Crystal, Symmetry, Case, Theory, Result
Pt3 Te2, No. 139, -, PBE+D3(BJ), lattice parameter along the a axis 3.541 angstrom; c-axis lattice parameter 16.41 angstrom; mass per unit volume 13.57 g cm⁻³; average nearest-neighbor distance 2.651 angstrom; mean spacing of neighbouring layers 8.203 angstrom
ordered Ta0.5Nb0.5N, No. 25, "(0 1 0) face, 13.2 Å thick", DFT (r2SCAN), average nearest-neighbor distance 2.176 angstrom; height difference between the highest and lowest nuclei in the film 11.66 angstrom; minimum nearest-neighbour distance 2.047 angstrom
Al4 Ir2 Mo1 Ru2, No. 156, "neutral Ru-on-Ir antisite defect (next to 7 Al and 1 Ru), 36-atom simulation cell, with respect to the elemental phases", DFT (PBEsol), formation energy E_f 1.20 eV
nickeline (NiAs), -, "(11-20) face, 7.2 Å thick", DFT (PBEsol), surface energy per unit area 1.16 J m-2
Al2 As5 Ga1 In2, No. 8, -, DFT (PBEsol), atomic volume 24.8 Å³ per atom
Hf1 Te2, No. 164, "2D sheet, 3-layer slab", DFT-LDA, vacuum work function 5.04 eV
ordered Hf0.8Zr0.2N, No. 71, "(0 1 0) face, 9.0 Å thick", PET-OMat-S (machine-learned potential), surface energy per unit area 1.12 J m-2
WC-type VN, -, "(11-20) face, 6.8 Å thick", DFT-LDA, surface energy per unit area 4.01 J m-2
Pt1 Se2 Te2 Ti1, No. 6, "2D sheet, 2-layer slab", r2SCAN+D3(BJ), density of states within about 0.2 eV of the Fermi energy 0.202 states/eV per atom
Ta2TiVC4, C2/m, "(010) surface, 6.1 Å film", DFT (r2SCAN), vacuum work function 4.14 eV
B3 Ir2, No. 12, "(1 0 0) face, 10.5 Å thick", DFT (r2SCAN), density of states within about 0.2 eV of the Fermi energy 0.245 states/eV per atom
Al6 As5 P1, No. 157, "(10-10) face, 12.0 Å thick", hybrid DFT (HSE06), conduction band minimum below the vacuum level 3.66 eV